the reaction MoO2(acac)2* → MoO2(acac)* + acac* on Mo(110) precovered with 4.6 NH per nm² (1.75 nm² cell, acac: acetylacetonate) was studied in optB88-vdW//rev-vdW-DF2 (remark: the same calculation in rev-vdW-DF2 missed its lab check on clean surfaces' barriers; only an estimate, as no saddle converged), where its activation barrier from the adsorbed reactant equals 1.73 eV, its energy of the transition state relative to the gas-phase reactant equals -3.77 eV and its energy of the transition state less that on the clean surface, both relative to the gas equals 2.15 eV.
the reaction CH3OH* → CH2OH* + H* on Rh(111) precovered with 2.5 Me-amd per nm² (1.57 nm² cell, Me-amd: N,N'-dimethylacetamidinate) was studied in r2SCAN+rVV10//rev-vdW-DF2 (remark: the same calculation in rev-vdW-DF2 missed its lab check on clean surfaces' barriers; the slab's lower magnetic state isn't used), where its activation barrier from the adsorbed reactant equals 0.76 eV and its reverse activation barrier from the separately adsorbed products equals 0.97 eV.